DFT results

Q: What does DFT-PBEsol give for NiSi (F-43m, No. 216) (P = 12 GPa)?
A: The density of states within about 0.2 eV of the Fermi energy is 0.436 states/eV per atom and the mean Fermi speed is 9.055 10⁵ m/s.

Q: What does DFT-HSE06 give for Cu5In3O4 (Pm, No. 6) (P = 4.5 GPa)?
A: The calculated band gap E_g is 0.27 eV.